{"compound": "Cs5NaAs2", "space_group": "No. 194", "method": "r²SCAN+rVV10 shifted to the HSE06 gap", "n∞": 2.62, "optical dielectric constant": 6.89, "real refractive index (589 nm)": 2.70, "long-wavelength refractive-index anisotropy": 0.131, "589 nm birefringence": 0.011, "direct optical absorption onset E_onset at 1 μm⁻¹ [eV]": 0.92}
{"compound": "Ra3In2O5F2", "space_group": "No. 139", "method": "r²SCAN shifted to the HSE06 gap", "n∞": 1.89, "optical dielectric constant": 3.57, "real refractive index (589 nm)": 1.93, "long-wavelength refractive-index anisotropy": 0.030, "589 nm birefringence": 0.037, "constringence": 30}